Simulation summary

Nb$_2$C (niobium carbide) (P-3m1), structure optimized with r2SCAN; HSE06 + Boltzmann transport with a constant mean free path (remark: the same calculation in r2SCAN missed its lab check; the lattice has imaginary phonons at 295 K in one or more functionals); single-band carrier concentration at 295 K from the absolute value of the mean R$_H$: 0.380 ×10²² cm⁻³; Hall mobility at 295 K divided by the mean free path in nm: 6.81 cm²/Vs
chlorine abstraction from CpTiCl3* by Al(CH$_3$)$_2$Cl* to yield CpTiCl2* and Al(CH$_3$)$_2$Cl$_2$* on the Al-terminated (110) surface of γ-TiAl; optB88-vdW//rev-vdW-DF2 (remark: this method puts whole depositions too far uphill); Δ$_r$E for separately adsorbed species: -0.85 eV